First-principles data

4H-SiC (P63mc), Ag_Si (site 1 of 2), substituted fraction x = 1/16 by DD-RSH-CAM (remark: doubtful) → theoretical maximum gap around the Fermi energy 1.073 eV, total magnetization of the cell 0.500 μB, largest single-site spin moment (m_max) 0.146 μB [measured: undoped SiC (4H, P63mc): band gap = 3.26 eV (below 5 K)]